First-principles data

compound; case; functional; remark; quadrupole coupling constant C_Q of ¹¹⁵In [MHz]
InGaZnO4 (amorphous, quench rate = 3 K/ps); "In atom (bonded to 5 O; to 6 O without the defect; 2.39 Å from the defect) at an O vacancy (charge 0; the missing O was bonded to 3 In; nearest metals In at 1.7 Å, In at 2.1 Å, In at 2.4 Å, Ga at 2.9 Å and Ga at 3.5 Å)"; LAK on r²SCAN geometries; "such values missed their lab check, which had only other elements; a learned potential made the glass"; 381